Computed values

Hf3Au6Zn2Ga [Immm] by vdW-DF-cx => average DOS within approximately ±0.4 eV of the Fermi level 0.333 states/eV per atom
Ni$_{3}$PtSi$_{8}$ [No. 221] by DFT (LDA) => average DOS within approximately ±0.4 eV of the Fermi level 0.279 states/eV per atom, excess enthalpy over a mechanical mixture of Fm-3m NiSi$_{2}$ and Fm-3m PtSi$_{2}$ 20.41 meV/atom
AlRh [Cmmm] by DFT (LDA) => average DOS within approximately ±0.4 eV of the Fermi level 0.331 states/eV per atom
VNi$_{2}$ [No. 139] by DFT (r2SCAN) => average DOS within approximately ±0.4 eV of the Fermi level 0.674 states/eV per atom, maximum zone-centre vibrational frequency of the computational cell 296.9 cm⁻¹